First-principles data

According to DD-RSH-CAM, a Cu interstitial (Cu(i)) in type-II clathrate germanium has a transition level above valence band (+1/0) of 1.47 eV and a transition level below conduction band (+1/0) of 0.02 eV.
At the r2SCAN with HSE06 band edges level, an O interstitial (O(i)) in dicopper trioxide (Cu2O3) in Fdd2 shows a transition level above valence band (+1/0) of 0.46 eV and a transition level below conduction band (+1/0) of 1.08 eV.
According to DD-RSH-CAM, a Se vacancy (VSe) in Cu2BeSiSe4 in I-42m has a transition level above valence band (0/-1) of 1.05 eV, a transition level below conduction band (0/-1) of 1.05 eV, a transition level above valence band (-1/-2) of 1.74 eV and a transition level below conduction band (-1/-2) of 0.37 eV.
According to r2SCAN+rVV10 with HSE06 band edges, Er substituting for Cd (ErCd) in Cu2CdGeTe2Se2 in C2 (remark: 4f levels left out) has a transition level above valence band (+1/0) of 0.78 eV and a transition level below conduction band (+1/0) of 0.01 eV.
At the hybrid DFT (HSE06) level, Sc on Zr's site next to interstitial H in monoclinic ZrO2 in P21/c shows a transition level above valence band (+1/0) of 0.39 eV, a transition level below conduction band (+1/0) of 4.82 eV, a transition level above valence band (0/-2) of 4.27 eV and a transition level below conduction band (0/-2) of 0.94 eV.
At the DFT (r2SCAN) level, Sb on Sn's site next to a vacancy of O in rutile SnO2 in P42/mnm shows a transition level above valence band (+3/+1) of 0.69 eV.
At the DD-RSH-CAM level, interstitial O in corundum-type In2O3 in R-3c shows a transition level above valence band (+2/+1) of 0.79 eV, a transition level below conduction band (+2/+1) of 2.91 eV, a transition level above valence band (+1/0) of 1.67 eV and a transition level below conduction band (+1/0) of 2.03 eV.
At the hybrid DFT (HSE06) level, the vacancy–Cl complex (VSe–ClSe) in zinc(II) selenide (ZnSe) (remark: the host may rearrange around Cl_Se–v_Se(+1)) shows a transition level above valence band (+3/+1) of 0.91 eV and a transition level below conduction band (+3/+1) of 1.50 eV.